First-principles data

MACE-MPA-0 (machine-learned potential) run on BaSrScBiO6 in R3, no. 146 (remark: doubtful: the cell and its end members may not have kept one structure) finished: E_mix (ref. Ba2ScBiO6 and Sr2ScBiO6, both R-3) = 9.146 meV/atom